Y4SnN2S (space group P-6m2), V(Y)× (site 1 of 2), periodic cell with 32 atoms by mBEEF → average DOS within approximately ±0.4 eV of the Fermi level 0.313 states/eV per atom
CaLaAgTe3 (space group P21/m), (001) surface, 9.5 Å film by DFT-LDA (remark: doubtful: it includes the strain energy of another functional's geometry) → specific surface energy 0.40 J m-2
Sc5GeS5, (100) film, about 11 Å thick (on the ordered crystal's own axes), with In for the outermost Sc by r²SCAN → average DOS within approximately ±0.2 eV of the Fermi level 0.089 states/eV per atom
NbPt4Pd2 (space group C2/m), (110) facet, d_slab = 10.7 Å by r²SCAN → average nearest-neighbor distance 2.667 Å, distance between the top and bottom atomic planes of the slab 9.832 Å, shortest nearest-neighbor distance 2.542 Å
CdGeTeO6 (space group P312), N(O), 1-in-18 replacement by SCAN+rVV10 (remark: doubtful: it includes the strain energy of another functional's geometry) → substitution energy 4.43 eV
ordered Cd0.5Hg0.5S (space group P-4m2), (100) facet, d_slab = 6.2 Å by DFT-LDA → IP 5.80 eV
VCo2Si3 (space group R3m), (11-20) facet, d_slab = 7.5 Å by GGA-PBEsol → specific surface energy 2.34 J m-2
TaNb3Sn2O12 (space group P1) by HSE → volumetric mass density 6.319 g/cm3, average nearest-neighbor distance 1.907 Å, lattice constant a 4.871 Å, lattice parameter b 5.583 Å, lattice constant c 8.931 Å, Ta–neighbour distance averaged over the 6 closest atoms 1.999 Å
ZrVCo (space group Imma) by WC → average DOS within approximately ±0.4 eV of the Fermi level 1.144 states/eV per atom
Rh3NiGa2 (space group P-3m1) by MACE-MPA-0 (machine-learned potential) → elastic modulus C44 55.06 GPa, Poisson's ratio ν_H in the Hill approximation 0.369, speed of sound (longitudinal, polycrystalline) 5.152 km s⁻¹, shear sound speed (polycrystalline) 2.349 km s⁻¹, Debye characteristic temperature from elastic data 330.9 K
Hg4SSe2Te (space group I-42m) by r²SCAN → lattice constant a 6.221 Å, lattice constant c 12.40 Å
CaAg3Ga3 (space group P2_1/m), (001) facet, d_slab = 8.9 Å by r²SCAN → specific surface energy 0.92 J m-2